Calculations on AlInPSb [Pmm2, no. 25] with r2SCAN yield a softest optical mode frequency at q = 0 (negative if unstable) of 69.63 cm^-1.
With PET-MAD-S 1.6 (machine-learned potential), we obtain for In2N5Sc3 [I4/mmm, no. 139] (+1% biaxial strain in the (001) plane) a softest optical mode frequency at q = 0 (negative if unstable) of 113.2 cm^-1.
With PET-OMat-S (machine-learned potential), we obtain for MoSi4Ti3 [Pmmm, no. 47] (-1.5% biaxial strain in the (010) plane) a softest optical mode frequency at q = 0 (negative if unstable) of -54.59 cm^-1.
With r2SCAN, we obtain for δ-CuTi (+2.4% uniaxial strain along [100]) a softest optical mode frequency at q = 0 (negative if unstable) of 203.1 cm^-1.